I-adsorbed Cu(110) (θ = 1.4 I/nm², initially adsorbate-free surface), 0.72 nm^2 surface supercell / r2SCAN+rVV10 (remark: from a provisional projection) / mean I-Cu ICOHP (added I bonded to 4 Cu): -0.82 eV / mean I-Cu bond order ICOBI (added I bonded to 4 Cu): 0.14